DFT results

Ga3Al2As4Sb in Cm was studied in HSE12s, where its calculated band gap equals 1.60 eV. tetragonal AlCuPt2 in P4/mmm was studied in r²SCAN, where its lattice constant a equals 3.970 Å, its lattice constant c equals 3.494 Å, its density equals 14.50 g/cm³, its mean distance to the nearest neighbour equals 2.644 Å and its mean distance from Pt to its 12 nearest neighbours equals 2.698 Å.